Simulation summary

Calculations on gamma'-MoC (space group P63/mmc) with DFT-r2SCAN yield a density of 8.605 g/cm³, a mean nearest-neighbour distance of 2.193 Å, an a-axis length of 2.913 Å, a length of lattice vector c of 11.34 Å and a mean bond length between the C site and its 6 nearest neighbours of 2.200 Å. Experiment gives it a = 2.932, c = 10.97 Å (γ', TiAs type, 298 K). Experiment gives MoC (phase not stated) a density of 9.15 g/cm³ (calculated from X-ray cell).

Calculations on Sr2NbO4 (space group I4/mmm, no. 139) with DFT-r2SCAN yield a density of 5.404 g/cm³, a mean nearest-neighbour distance of 2.142 Å, an a-axis length of 4.011 Å, a length of lattice vector c of 12.69 Å and a mean bond length between the Sr site and its 9 nearest neighbours of 2.747 Å.

With DFT-r2SCAN, we obtain for Fe2CoIr6 (space group P-31m, no. 162) a density of 18.09 g/cm³, a mean nearest-neighbour distance of 2.601 Å, an a-axis length of 4.663 Å, a length of lattice vector c of 6.454 Å, an average bond length from Fe to its 12 closest atoms of 2.648 Å and an average bond length from Co to its 12 closest atoms of 2.646 Å.

Calculations on TaPt (space group Pmma, no. 51) with DFT-r2SCAN yield a density of 19.28 g/cm³, a mean nearest-neighbour distance of 2.789 Å, an a-axis length of 4.646 Å, a cell parameter along the b axis of 2.789 Å, a length of lattice vector c of 4.999 Å and a mean bond length between the Ta site and its 12 nearest neighbours of 2.844 Å.

Calculations on VTaC (space group R3m, no. 160) with DFT-r2SCAN yield a density of 10.82 g/cm³, a mean nearest-neighbour distance of 2.070 Å, an a-axis length of 3.041 Å, a length of lattice vector c of 14.03 Å and a mean bond length between the V site and its 3 nearest neighbours of 2.016 Å.

With DFT-r2SCAN, we obtain for Y4O (space group Pm-3m, no. 221) a density of 5.044 g/cm³, a mean nearest-neighbour distance of 2.688 Å, an a-axis length of 4.964 Å and a mean distance between the Y site and its first-shell neighbors of 3.168 Å.

Calculations on LaMnFeGe2 (space group I-4m2, no. 119) with DFT-r2SCAN yield a density of 6.863 g/cm³, a mean nearest-neighbour distance of 2.668 Å, an a-axis length of 4.164 Å, a length of lattice vector c of 11.02 Å and a mean bond length between the Ge site and its 4 nearest neighbours of 2.528 Å.

Calculations on Co7Ag (space group Fm-3m, no. 225) with DFT-r2SCAN yield a density of 9.258 g/cm³, a mean nearest-neighbour distance of 2.546 Å, an a-axis length of 7.201 Å and a mean bond length between the Ag site and its 12 nearest neighbours of 2.546 Å.